First-principles data

Compound  Space group  System  Functional  Formation energy E_f [eV]
BeIn2SiO6  C2  neutral V_O defect, O-rich limit  DFT (r2SCAN)  4.37
Sn2W8Se11S12  P-3  neutral V_W defect, W-rich limit  r2SCAN+rVV10  6.32
Ba2AlSe3  R-3c  neutral Se vacancy, Se-rich  r2SCAN+rVV10  3.59
Hf9Al8B12  P-3m1  neutral Al vacancy, Al-rich  DFT (r2SCAN)  0.48